Calculated properties

Formula, Symmetry, Case, Theory, Result
MgHgTe2, R3m, Rb on Mg's site, "the study of a defect (r2SCAN+rVV10, along one configuration coordinate)", "width of the defect's emission band at half its height, at 300 K 0.31 eV; defect's Huang-Rhys factor 17.0"
ZrTa2N, P4/nmm, (001) surface, r²SCAN, adsorption energy of H by r2SCAN 0.188 eV
Sc6TeSe3, "P2_1/m, monoclinic", -, r²SCAN, formation energy -1.29 eV/atom
CaNiSi3, Cmmm, -, r²SCAN, formation energy -0.49 eV/atom
Ca3Ag2Zn2P4, P-3m1, -, r2SCAN+rVV10, magnetic moment 0.00 μB/atom
NaBa3O(10-10) surface, "P6_3/mmc, hexagonal", slab: large, "BEEF-vdW, on RPBE's structures", adsorption energy of H by BEEF-vdW -0.65 eV
MgCd2Te3, "Cc, monoclinic", -, G0W0 with spin-orbit coupling, computed band gap 2.26 eV
PaZrCo(115) surface, "Fddd, orthorhombic", nonmagnetic calculation, r²SCAN, surface energy 1.76 J/m2
aluminum selenide (Al2Se3), "Cc, monoclinic", (010) slab, r²SCAN, ionization potential 5.90 eV
Pt3CuAl, "Cmmm, orthorhombic", -, r²SCAN, density 15.85 g/cm³; energy above competing phases 39 meV/atom; cohesive energy 5.50 eV/atom; states at Fermi level 0.47 per eV per atom
trinickel silicide (Ni3Si), "I-4, tetragonal", "(100) slab, nonmagnetic calculation", r²SCAN, surface energy 2.25 J/m2
NpNi4Pt(100) surface, "F-43m, cubic", -, r²SCAN, work function 4.62 eV